r2SCAN+rVV10 run on CsAtCl6 (No. 166) finished: formation energy per atom = -1.01 eV atom⁻¹
r2SCAN meta-GGA run on In5Pd6Ni (No. 71) finished: Pd–In nearest-neighbor distance = 2.72 Å, Ni–Pd nearest-neighbor distance = 2.74 Å
r2SCAN meta-GGA run on MnMoSrP2 (No. 119) finished: unscreened plasma energy of the conduction electrons = 3.09 eV, lowest unscreened intraband plasma energy over electric-field directions = 1.96 eV, energy of the lowest-lying plasmon = 16.78 eV, fraction of incident sunlight absorbed by an opaque specimen = 55 %, light transmittance τ_v of a 10 nm layer = 33 %, hyperbolic spectral bandwidth Δ(ħω) = 0.00 eV
r2SCAN meta-GGA run on Sc2HfSi2 (P4/mbm) finished: C11 = 242 GPa, C12 = 52.3 GPa, C13 = 73.1 GPa, C33 = 124 GPa, C44 = 90.4 GPa, C66 = 63.7 GPa